We ran rev-vdW-DF2 on the surface reaction MoO2(NH2)Cl(ads) → MoO2Cl(ads) + NH2(ads) on Mo/N-terminated β-Mo2N(001) and found that its d_TS(Mo-N), breaking bond is 2.98 Å, its rigid-slab imaginary frequency at the first-order saddle point, given as a positive number is 203 cm-1, its transition-state net Bader charge of the adsorbate is -1.57 e and its ZPE correction to the forward barrier is -0.04 eV.